Computed values

## Mo2CeLaO8 [I-4]
r²SCAN+U results
electron occupation of the 4f subshell per cerium atom: 1.2
cerium 4f band centre (filled states only, valence band top at zero): -0.32 eV
electron occupation of the 4d subshell per molybdenum atom: 3.6
molybdenum 4d band centre (filled states only, valence band top at zero): -5.81 eV
electron occupation of the 2p subshell per oxygen atom: 4.8
oxygen 2p band centre (filled states only, valence band top at zero): -4.80 eV

## La6SbAs2Se3 [C2/m]
r²SCAN+rVV10 results
bare intraband plasma frequency ħω_p: 3.64 eV
minimum unscreened ħω_p over polarizations: 3.41 eV
lowest volume plasmon energy E_p: 1.40 eV
width of the transparency window above the plasmon: 0.39 eV
total solar absorptance of an opaque surface: 60 %
daylight transmission at 10 nm thickness: 59 %

## SrGa4Se7 [Pmn21]
r²SCAN+rVV10 results
effective hole mass parallel to b: 0.51 m_0
hole effective mass along [001]: 3.0 m_0
effective hole mass parallel to a: 4.6 m_0

## VAlCa2O5 [Cm]
r²SCAN+U results
conduction-band effective mass at 3° from the c axis: 2.3 m_0
electron effective mass at 3° from the normal to the bc plane: 2.7 m_0

## C10H10ClFN2OS [P-1]
r²SCAN+rVV10 results
calculated E_g^dir: 2.92 eV

## AgRbH2Cl4 [I222]
r²SCAN+rVV10 results
average net Bader charge per Rb atom: 0.87 e
average net Bader charge per Ag atom: 0.59 e
average net Bader charge per H atom: 0.42 e
average net Bader charge per Cl atom: -0.58 e

## GaRb2BS4 [Fddd]
r²SCAN+rVV10 results
electron occupation of the 3p subshell per sulfur atom: 4.7
sulfur 3p band centre (filled states only, valence band top at zero): -2.06 eV

## NaMoO6I [P21]
r²SCAN results
energy above hull (E_hull): 9 meV/atom
atomisation energy per atom: 4.22 eV per atom
ρ_calc: 4.22 g/cc
ΔH_f (incl. SOC): -1.437 eV per atom

## Ir2Y5Sb [I4/mcm]
r²SCAN results
Re(ε) at 633 nm: 3.8
ε_2 at 633 nm: 15

## MnBaBr6 [C2/c]
r²SCAN+U+rVV10 results
electron occupation of the 5p subshell per barium atom: 6.0
barium 5p band centre (filled states only, valence band top at zero): -11.56 eV
electron occupation of the 3d subshell per manganese atom: 5.2
manganese 3d band centre (filled states only, valence band top at zero): -4.04 eV
electron occupation of the 4p subshell per bromine atom: 5.4
bromine 4p band centre (filled states only, valence band top at zero): -1.72 eV

## Sn2Ru2SrB [P4/mmm]
r²SCAN results
remark: metallic, and in good metals electrons carry most of the heat
K/μ: 1.51
longitudinal speed of sound: 5.17 km/s
v_t: 3.07 km/s
average elastic wave velocity v_m: 3.40 km/s
Θ_D: 378 K
theoretical minimum κ_L: 0.88 W m⁻¹ K⁻¹

## PdTlCl3 [Pm-3m]
r²SCAN results
net magnetization: 0.0 μ_B/atom